ωB97M-V/C-PCM//B3LYP-D4 gives the aqueous-phase reaction Si(OH)3-Si(SiH3)(GeH3)2 + OH⁻ (Si–Si cleavage, SiGe cluster model) (associative attack at 1 molar etchant, with 3 more water molecules included explicitly) (remark: this method missed its lab check) a relative Gibbs energy of the pre-reactive complex (25 °C, separated reactants as zero) of -18.7 kJ mol⁻¹, a free energy of TS1 (Si–O formation with H transfer) relative to the isolated reactants at 25 °C of 30.9 kJ mol⁻¹, a G(first intermediate, adduct) − G(separated reactants) at 25 °C of 11.0 kJ mol⁻¹, a Gibbs energy of the 2nd intermediate with respect to the infinitely separated reactants at 25 °C (bond ruptured, new group attached to the centre) of -66.3 kJ mol⁻¹, a free energy of the H-transfer transition state TS3 relative to the isolated reactants at 25 °C of -36.3 kJ mol⁻¹ and a G(product complex) − G(separated reactants) at 25 °C of -100.5 kJ mol⁻¹.
ωB97M-V/C-PCM//B3LYP-D4 predicts that the aqueous oxidation of the Ga-As bond of Ga(OH)2(H2O)-AsH2 (a cluster model of GaAs) by Cl2 (3 further explicit waters, etchant at 1 mol/L, multistep oxidation) (remark: this method missed its lab check; includes the metal's uptake of water; the metal may hold too few waters) has a relative Gibbs energy of the pre-reactive complex (25 °C, separated reactants as zero) of -0.5 kJ mol⁻¹, a Gibbs energy of the intermediate relative to the separated reactants (with the bond whole and no new group other than water on the metal after the oxidant has split, 25 °C) of -176.0 kJ/mol, a relative free energy of the second TS (reference: separated reactants), Ga–Cl bond forming as the Ga–As bond breaks, 25 °C of -165.0 kJ mol⁻¹ and a G(product complex) − G(separated reactants) at 25 °C of -290.9 kJ mol⁻¹.
PBE0-D3(BJ)/SMD//B3LYP-D4 gives the wet-etch step in which aqueous F⁻ breaks the Ge-O bond of Ge(OH)3-OSiH3 (cluster model for SiGe oxide) (associative attack at 1 molar etchant, with 2 more water molecules included explicitly) (remark: this method missed its lab check) a relative Gibbs energy of the pre-reactive complex (25 °C, separated reactants as zero) of -1.6 kJ mol⁻¹, a first transition-state free energy referenced to the reactants at infinite separation (germanium–fluorine bond formation, 25 °C) of 12.3 kJ mol⁻¹, a relative Gibbs energy of the intermediate adduct (25 °C, separated reactants taken as zero) of -5.3 kJ mol⁻¹, a Gibbs free energy of TS2 (Ge–O bond cleavage) relative to the separated reactants at 25 °C of 41.7 kJ mol⁻¹ and a G(product complex) − G(separated reactants) at 25 °C of 6.0 kJ mol⁻¹.
LC-ωPBE-D3(BJ)/SMD//B3LYP-D4 gives the aqueous cleavage of the Si-O bond of Si(OH)3-OAs(OH)2 (a cluster model of arsenic-doped oxide) by OH⁻ with N(CH3)4⁺ (with 3 extra water molecules treated explicitly, 1 mol L⁻¹ preassembled etchant, via an associative pathway) (remark: this method missed its lab check) a relative Gibbs energy of the pre-reactive complex (25 °C, separated reactants as zero) of -20.0 kJ mol⁻¹, a free energy of TS1 (Si–O formation with H transfer) relative to the isolated reactants at 25 °C of 21.6 kJ mol⁻¹, a relative Gibbs energy of the intermediate adduct (25 °C, separated reactants taken as zero) of 6.1 kJ mol⁻¹, a Gibbs free energy of TS2 (Si–O bond cleavage) relative to the separated reactants at 25 °C of 18.0 kJ mol⁻¹ and a G(product complex) − G(separated reactants) at 25 °C of -19.7 kJ mol⁻¹.